{"compound": "Zr₂RhNiCu₂In₂", "space_group": "#115", "method": "PBEsol", "mean atomic volume [Å³ per atom]": 16.0}
{"compound": "NiPt₃Si₈", "space_group": "#221", "method": "LAK", "mean atomic volume [Å³ per atom]": 15.4}